Computed values

Fe6CoSb4 (space group P4/mmm, No. 123); r2SCAN meta-GGA; net spin moment: 1.7 μB/atom
InSbS4 (space group P2/m, No. 10), (010) surface; r2SCAN+rVV10; specific surface energy: 0.4 J/m^2
magnesium germanium nitride (MgGeN2) (space group I-42d, No. 122), (110) surface; r2SCAN meta-GGA; specific surface energy: 1.9 J/m^2
Cs2Ge2Se5 (space group I-42m, No. 121); r2SCAN+rVV10, without spin-orbit coupling, averaged at 300 K, over all directions; average effective mass of holes: 1.14 m_0
CdSc5N5 (space group P4/mmm, No. 123); r2SCAN meta-GGA; net spin moment: 0.0 μB/atom
Sc3Zr3Ni2 (space group Amm2, No. 38), H interstitial; BEEF-vdW (remark: in a cell of 16 atoms); binding energy of an extra hydrogen atom to the host lattice: 0.80 eV; ΔV_rel(H_i): 2.9 Å3
PbCdS2 (space group R-3m); HSE06 hybrid DFT; calculated Eg^dir: 1.77 eV; calculated Eg (with SOC): 1.35 eV
ThCu2Si2 (space group I4/mmm, No. 139); r2SCAN meta-GGA; V/N: 17 A^3/atom
MgAu2 (space group I4/mmm), (112) surface; r2SCAN meta-GGA; specific surface energy: 0.9 J/m^2
Co47Si23BH (space group Pm, No. 6); r2SCAN meta-GGA; net spin moment: 0.5 μB/atom
AlGeSe3 (space group R-3), (0001) surface; r2SCAN+rVV10; E_vac − E_VBM: 6.1 eV
GeSb2Se4 (space group R3m, No. 160); r2SCAN+D4; shear modulus of elasticity: 21 GPa; E: 53 GPa
CuGa7Ti8O28 (space group P1, No. 1); HSE06 hybrid DFT; calculated band gap: 2.2 eV
Cr2GeO6 (space group Pnma, No. 62); r2SCAN meta-GGA; net spin moment: 0.4 μB/atom
ordered Ta0.5Nb0.5 (space group Cmmm, No. 65), (130) surface; r2SCAN meta-GGA; specific surface energy: 2.6 J/m^2
AcAl3 (space group P63/mmc, No. 194), (10-11) surface; r2SCAN meta-GGA; electron work function: 3.8 eV